When Rh replacing In in zinc-blende InAs [F-43m, no. 216] is calculated with r2SCAN+rVV10 (remark: this charge state isn't settled), the rhodium Bader net charge at a total defect charge of +2 is -0.03 e and the rhodium Bader net charge at a total defect charge of 0 is -0.09 e.
When Rh on Ga's site in β-Ga2O3 [C2/m] (on the 4i site with 6 O neighbours at a mean 2.00 Å) is calculated with DFT (r2SCAN), the rhodium Bader net charge at a total defect charge of +2 is 1.84 e, the rhodium Bader net charge at a total defect charge of +1 is 1.69 e and the rhodium Bader net charge at a total defect charge of 0 is 1.40 e.
When Rh replacing Al in B3 AlAs is calculated with DFT (r2SCAN), the rhodium Bader net charge at a total defect charge of +2 is -0.01 e.